First-principles data

| formula | symmetry | theory | remark | result |
|---|---|---|---|---|
| Ba3Sr3Ag2Zn | Amm2, no. 38 | r2SCAN meta-GGA | - | partial DOS of Ba 5d states at EF per eV and Ba atom 1.07; partial DOS of Sr 4d states at EF per eV and Sr atom 0.73; partial DOS of Ag 4d states at EF per eV and Ag atom 0.025; partial DOS of Zn 3d states at EF per eV and Zn atom 0.006 |
| ScCrAl5 | P4/mmm, no. 123 | r2SCAN meta-GGA | - | principal EFG component Vzz at the Sc site -2.40 ×10²¹ V/m²; asymmetry parameter η of the Sc EFG tensor 0.00; magnitude of CQ(Sc) 12.8 MHz; frequency of the uppermost Sc NQR line 2.73 MHz; principal EFG component Vzz at the Cr site -0.04 ×10²¹ V/m²; asymmetry parameter η of the Cr EFG tensor 0.00 |
| BaSrMo2O6 | I4/mmm, no. 139 | r²SCAN+U | - | magnitude of CQ(Sr) 13.1 MHz; frequency of the uppermost Sr NQR line 2.18 MHz; principal EFG component Vzz at the Mo site 2.47 ×10²¹ V/m²; asymmetry parameter η of the Mo EFG tensor 0.00; magnitude of CQ(Mo) 1.31 MHz; frequency of the uppermost Mo NQR line 0.394 MHz |
| Pd2PtIn | Pmmn | r2SCAN meta-GGA | - | DOS at the Fermi level (SOC included) 0.43 per eV per atom |
| Zr4ZnAs | P4/mcc, no. 124 | r2SCAN meta-GGA | - | plasma energy ħω_p 3.13 eV; vF,rms 3.06 ×10⁵ m/s; product of resistivity and mean free path 16.6 ×10⁻¹⁶ Ω m²; lowest Drude plasma frequency 2.95 eV; largest intraband plasma frequency 3.45 eV; best-axis ρλ 15.7 ×10⁻¹⁶ Ω m² |
| Y2Ru3Ir | R-3m, no. 166 | r2SCAN meta-GGA | - | net spin moment 0.00 μ_B/atom |
| RbInTe | Cmcm, no. 63 | r²SCAN+rVV10 | - | αs (opaque sample) 70 %; daylight transmittance of a 10 nm film 76 %; width of the photon-energy range with hyperbolic dispersion 0.46 eV; mean ε2 over 800–2500 nm (interband only, no Drude term) 5.7 |
| KBeVTe3 | P21/m | r²SCAN+rVV10 | - | conduction-band density-of-states effective mass 2.0 m0; 300 K effective density of conduction-band states NC 6.8e+19 cm^-3; energy of the next same-spin conduction band above the lowest conduction band 0.00 eV; separation between Ec↑ and Ec↓ 0.98 eV; mh* 0.44 m0; hole DOS mass mdh 0.72 m0 |
| Sc2Co5InSi2 | P4/mbm, no. 127 | r2SCAN meta-GGA | - | mean Bader atomic volume of scandium 10.5 Å^3; mean Bader atomic volume of cobalt 15.0 Å^3; mean Bader atomic volume of indium 17.8 Å^3; mean Bader atomic volume of silicon 12.1 Å^3 |
| AgAsO3 | C2/c, no. 15 | r2SCAN meta-GGA | - | ⟨q_Bader⟩(Ag) 0.76 e; ⟨q_Bader⟩(As) 2.76 e; ⟨q_Bader⟩(O) -1.17 e |
| In2NbCl4F2 | C2/m, no. 12 | r²SCAN+rVV10 | - | ⟨q_Bader⟩(In) 0.85 e; ⟨q_Bader⟩(Nb) 2.40 e; ⟨q_Bader⟩(Cl) -0.68 e; ⟨q_Bader⟩(F) -0.70 e |
| PtRhSnO6 | P42nm, no. 102 | r2SCAN meta-GGA | - | platinum 5d occupation number per atom 7.5; centroid of the occupied Pt 5d PDOS (E_VBM = 0) -4.27 eV; rhodium 4d occupation number per atom 7.0; centroid of the occupied Rh 4d PDOS (E_VBM = 0) -3.27 eV; tin 5s occupation number per atom 0.6; centroid of the occupied Sn 5s PDOS (E_VBM = 0) -7.56 eV |
| Ca4NiCu | C2/c, no. 15 | r2SCAN meta-GGA | - | ⟨q_Bader⟩(Ca) 1.13 e; ⟨q_Bader⟩(Ni) -2.15 e; ⟨q_Bader⟩(Cu) -2.38 e |
| pyrite copper disulfide | - | r2SCAN meta-GGA | - | spectral reflectance R(λ) at 450 nm 26 %; spectral reflectance R(λ) at 550 nm 12 %; spectral reflectance R(λ) at 633 nm 8 %; spectral reflectance R(λ) at 650 nm 16 % |
| Rb2Li14Hf3O14 | Immm, no. 71 | r²SCAN with spin–orbit coupling | - | bandgap (r2SCAN, SOC included) 5.40 eV |
| Y2ScIn2 | P4/mbm, no. 127 | r2SCAN meta-GGA | - | stiffness coefficient c11 120 GPa; stiffness coefficient c12 32.8 GPa; stiffness coefficient c13 44.8 GPa; stiffness coefficient c33 90.5 GPa; stiffness coefficient c44 54.7 GPa; stiffness coefficient c66 57.7 GPa |
| BaWF7 | P21/m | r²SCAN+U | - | magnitude of the spin contribution to the tungsten magnetic moment in the presence of SOC 0.45 Bohr magnetons; total spin mag. moment incl. SO coupling 0.98 μB per formula unit |
| Ca5GeBi2 | Pnma, no. 62 | r²SCAN+rVV10 | - | mean Bader atomic volume of calcium 16.5 Å^3; mean Bader atomic volume of germanium 50.7 Å^3; mean Bader atomic volume of bismuth 57.2 Å^3 |
| CeGa | Cmcm | r2SCAN meta-GGA | - | E_f -0.62 eV atom⁻¹ |
| CaLa6Y | P4/mmm, no. 123 | r2SCAN meta-GGA | metallic, and in good metals electrons carry most of the heat | Pugh's ratio B/G 1.33; longitudinal wave velocity 3.06 km/s; vt 1.87 km/s; average sound velocity 2.07 km/s; characteristic Debye temperature Θ 182 K; minimum lattice thermal conductivity 0.33 W/(m·K) |
| ordered In1.5Ga0.5F3 | Fm-3m, no. 225 | r2SCAN meta-GGA | - | conduction-band density-of-states effective mass 1.8 m0; 300 K effective density of conduction-band states NC 5.9e+19 cm^-3; energy of the next conduction band above the lowest one 0.89 eV; mh* 7.8 m0; hole DOS mass mdh 15 m0; Nv at room temperature 1.5e+21 cm^-3 |
| HgV2O2F8 | P-1 | r²SCAN+rVV10 shifted to the HSE06 gap | - | index of refraction at 40° to the b-axis for a wavelength of 589 nm 1.74; n (λ = 589 nm, E at 48° to a) 1.77; n at 589 nm along the indicatrix axis 18° from the crystallographic c axis 1.95 |
| Sr2Cu3ZnAs4 | P-4m2, no. 115 | r2SCAN meta-GGA | - | E_f -0.64 eV atom⁻¹ |
| Na2BeO2 | P21/c | HSE06 hybrid DFT | - | computed band gap 4.48 eV |